{"formula": "Ti2MnLaO6", "sg": "P4_2/nmc, no. 137", "case": "neutral oxygen vacancy (VO), at the O-rich extreme", "xc": "r²SCAN", "E_f [eV]": 6.1}
{"formula": "Rb2Os2O9", "sg": "P1", "xc": "r²SCAN", "cell volume per atom [A^3/atom]": 17}
{"formula": "LaO", "sg": "P4/nmm", "case": "(001) surface", "xc": "r²SCAN", "specific surface energy [J m⁻²]": 0.4}
{"formula": "Hg3Rh5Fe2Mn2", "sg": "I-4m2, no. 119", "xc": "r²SCAN", "remark": "the magnetic order is undecided", "magnetization M [Bohr magnetons per atom]": 0.0}
{"formula": "Li2PdAl", "sg": "P42/mmc", "xc": "r²SCAN", "E_f [eV per atom]": -0.5}
{"formula": "MnGa", "sg": "Pnma", "case": "(010) surface", "xc": "r²SCAN", "specific surface energy [J m⁻²]": 1.0}
{"formula": "SnNaP", "sg": "R-3m, no. 166", "xc": "HSE", "calculated smallest valence-to-conduction band separation at the same k-point [eV]": 0.68}
{"formula": "Cu3LiSi", "sg": "Cmcm, no. 63", "case": "(001) surface plane", "xc": "r²SCAN", "r2SCAN energy change on adsorption of NH3 without dissociation [eV]": -0.74}
{"formula": "W2IrGaY2O12", "sg": "Pc, no. 7", "case": "(010) surface plane, on: cation", "xc": "r²SCAN", "E_ads (NH3, metal/metalloid ion site) [eV]": -1.81}
{"formula": "Zr2CO", "sg": "P6_3mc, no. 186", "xc": "r²SCAN", "cell volume per atom [A^3/atom]": 13}
{"formula": "BaZnO2", "sg": "P3121", "xc": "HSE", "calculated smallest valence-to-conduction band separation at the same k-point [eV]": 3.96, "calculated E_g^SOC [eV]": 3.94}
{"formula": "Y3ScO6", "sg": "Ibca", "xc": "r²SCAN", "magnetization M [Bohr magnetons per atom]": 0.0}